Computed values

RbTbO2 (R-3m) was studied in r2SCANh, where its high-frequency dielectric constant equals 3.38, its lowest optical phonon frequency at Γ equals 69 cm-1 and its max. Gamma-point phonon frequency (incl. LO/TO splitting) equals 508 cm-1. Ga4TeSe3 (P63mc, no. 186) was studied in r2SCAN, where its high-frequency dielectric constant equals 7.32.